We ran PBEsol ΔSCF on r2SCAN+rVV10 geometries on a surface In atom (bonded to 3 O, and to O of the adsorbate; 4.2 Å below the adsorbate-free surface's top heavy atom) beside adsorbed atomic O on clean amorphous InGaZnO4 surface (0.86 nm⁻² coverage) (remark: its lab check passed, but had no case like this; one small patch, and a learned potential made the glass; its calibration, in a metal, may not carry over; a bond of the surface opens) and found that its indium 3d5/2 ionisation energy referred to the adsorbate-free surface's vacuum level after calibration against a single measured line is 450.32 eV.
We ran PBEsol ΔSCF on r2SCAN+rVV10 geometries on a surface In atom (bonded to 3 O and 3 F; 1.5 Å below the surface's top heavy atom) of fluorinated (111) face of bixbyite-structured In2O3 carrying 3.4 bridging fluorine atoms per square nanometer (remark: its lab check passed, but had no case like this; its calibration, in a metal, may not carry over) and found that its E_B(In 3d5/2) (E_vac = 0, calibrated to one experimental line) is 450.59 eV.